DFT results

We ran r2SCAN on an O atom (neighbours In at 2.10 Å (which has 5 O), In at 2.14 Å (6 O), In at 2.15 Å (6 O); 2.76 Å from the defect) at an O vacancy holding one H (charge +1; as H on metal; the missing O was bonded to 2 In and 1 Ga; nearest metals Ga at 1.9 Å, In at 2.0 Å, In at 2.4 Å, Ga at 3.3 Å and Zn at 3.4 Å) in a-InGaZnO4 obtained at a quenching rate of 3 K ps⁻¹ (remark: not checked against measurements; a learned potential made the glass; without the cell's charged background, about 0.2 eV higher per unit of positive charge; with the core hole its sign may differ) and found that its O 1s XPS binding energy shift (initial-state approximation) referenced to the mean of all O sites in the defect-free film is -0.13 eV and its initial-state chemical shift of the O 1s XPS binding energy from the same atom's defect-free value is 0.33 eV.
We ran r2SCAN on an O atom (neighbours Ga at 1.93 Å (which has 4 O), Zn at 1.97 Å (4 O), In at 2.24 Å (5 O), In at 2.25 Å (4 O); 2.79 Å from the defect) at an O vacancy (charge 0; the missing O was bonded to 1 In and 2 Ga; nearest metals In at 1.1 Å, Ga at 1.5 Å, Ga at 3.2 Å, Ga at 3.3 Å and Ga at 3.4 Å) in In-Ga-Zn oxide (amorphous, 1:4:1 metal atomic ratio) (remark: not checked against measurements; a learned potential made the glass; includes a lasting rearrangement of the glass; with the core hole its sign may differ) and found that its O 1s XPS binding energy shift (initial-state approximation) referenced to the mean of all O sites in the defect-free film is 0.49 eV and its initial-state chemical shift of the O 1s XPS binding energy from the same atom's defect-free value is 0.65 eV.
When an O atom (of a hydroxyl; neighbours Zn at 2.06 Å (which has 5 O), In at 2.17 Å (6 O), In at 2.39 Å (5 O); H at 1.015 Å; 1.01 Å from the defect) at interstitial H (charge -1; as a hydroxyl; nearest metals Zn at 2.4 Å, In at 2.6 Å, In at 2.7 Å, In at 2.7 Å and In at 2.8 Å) in amorphous In-Ga-Zn oxide (In:Ga:Zn = 5:1:3) is calculated with r2SCAN (remark: not checked against measurements; a learned potential made the glass; it may ionize in a larger cell; metals trap two of the electrons, and in HSE06 such forms are almost never as stable as charge +1; without the cell's charged background, about 0.2 eV higher per unit of positive charge; with the core hole its sign may differ), the O 1s XPS binding energy shift (initial-state approximation) referenced to the mean of all O sites in the defect-free film is 0.06 eV and the initial-state chemical shift of the O 1s XPS binding energy from the same atom's defect-free value is 0.64 eV.
When an O atom (bonded to 1 Ga and 3 Zn; 2.89 Å from the defect) at an O vacancy holding one H (charge +1; as H on metal; the missing O was bonded to 4 Zn; nearest metals Zn at 1.8 Å, Zn at 2.0 Å, Zn at 2.5 Å, Zn at 3.0 Å and Ga at 3.0 Å) in amorphous Ga-Zn oxide (Ga:Zn = 1:2) is calculated with r2SCAN (remark: not checked against measurements; a learned potential made the glass; without the cell's charged background, about 0.2 eV higher per unit of positive charge; with the core hole its sign may differ), the O 1s XPS binding energy shift (initial-state approximation) referenced to the mean of all O sites in the defect-free film is 0.57 eV and the initial-state chemical shift of the O 1s XPS binding energy from the same atom's defect-free value is 0.27 eV.